Simulation summary

Calculations on a substitutional Mg impurity at the Al site next to a substitutional N impurity at the O site in corundum (Al2O3) (q = -1, S = 1/2, approximately C1 symmetry) with PBEsol on HSE06 geometries yield a total spin population on the Al atoms of 0.01 electrons, a total spin population on the Mg atoms of 0.02 electrons, a total spin population on the N atoms of 0.78 electrons and a total spin population on the O atoms of 0.19 electrons.